When TiVSi4 (Amm2) (+3.6% biaxial strain in the (001) plane) is calculated with PET-MAD-S 1.6 (machine-learned potential), the volume per atom is 14.1 Å³ per atom. We ran PET-MAD-S 1.6 (machine-learned potential) on Hf2Mo2C3 (R3m) and found that its volume per atom is 12.5 Å³ per atom. When Pb2SSe (P4/nmm) is calculated with DFT (LDA), the volume per atom is 25.8 Å³ per atom. We ran PET-OMat-S (machine-learned potential) on Co3In2 (R-3m) and found that its volume per atom is 15.5 Å³ per atom.